{"compound": "amorphous InGaZnO4", "system": "O atom (bonded to 1 In, 1 Ga and 1 Zn; 2.87 Å from the defect) at an O vacancy (charge +2; the missing O was bonded to 3 In and 1 Ga; nearest metals In at 2.2 Å, Ga at 2.4 Å, In at 2.4 Å, In at 2.6 Å and Ga at 3.4 Å)", "method": "HSE06 on r²SCAN geometries", "remark": "such values missed their lab check; a learned potential made the glass", "¹⁷O quadrupolar coupling constant C_Q [MHz]": 5.79}
{"compound": "a-InGaO (In:Ga = 3:1)", "system": "O atom (bonded to 4 In; 2.80 Å from the defect) at interstitial H (charge -1; as H on metal; nearest metals In at 1.8 Å, In at 2.2 Å, In at 2.5 Å, In at 3.0 Å and In at 3.1 Å)", "method": "LAK on r²SCAN geometries", "remark": "such values missed their lab check; a learned potential made the glass; usually not the lowest form at this charge", "¹⁷O quadrupolar coupling constant C_Q [MHz]": 4.14}
{"compound": "amorphous InGaZnO_x (In/Ga/Zn molar ratio 4/2/3)", "system": "O atom (bonded to 1 Ga and 2 Zn at 1.82 to 1.98 Å), defect-free, quenched sample 5", "method": "r²SCAN with semicore states", "remark": "such values missed their lab check; a learned potential made the glass", "¹⁷O quadrupolar coupling constant C_Q [MHz]": 6.16}
{"compound": "a-GaZnO (Ga:Zn = 5:1)", "system": "O atom (bonded to 3 Ga; 2.33 Å from the defect) at interstitial H (charge +1; as a hydroxyl; nearest metals Ga at 2.5 Å, Zn at 2.6 Å, Ga at 2.8 Å, Ga at 3.4 Å and Zn at 3.5 Å)", "method": "DFT (r2SCAN)", "remark": "such values missed their lab check; a learned potential made the glass; includes a lasting rearrangement of the glass", "¹⁷O quadrupolar coupling constant C_Q [MHz]": 2.85, "ηQ": 0.71}